First-principles data

compound  system  theory  remark  log10(k_des/s⁻¹) for molecular desorption at 150 °C  log10(k_des/s⁻¹) for molecular desorption at 250 °C
clean Cu(111)  (cyclopentadienyl)tris(dimethylamido)hafnium adsorbed on a full inhibitor layer of butylamine (bound by BuNH2 → C4H10N* + ½ H2; 6.1 per nm²), less one molecule per cell,, slab cell with a surface area of 1.48 nm²  transition-state theory on optB88-vdW//r²SCAN+rVV10  not checked against measurements; with estimated vibrations  11.2  12.7